Crystal; Space group; Case; measured; Method; Remark; N(E) within ~0.4 eV of EF [states/eV per atom]; Maximum spin magnetic moment on a single atom [μB]; Mean in-plane stress σ∥ (positive = tensile) [GPa]
PtFe; No. 166; biaxially strained by -2% in the (0001) plane; unstrained PtFe (CuAuI type, P4/mmm): ordered moment 2.8 μB (for Fe, 300 K, atomically ordered); PBEsol; not the ground state; 1.193; 2.348; -11.05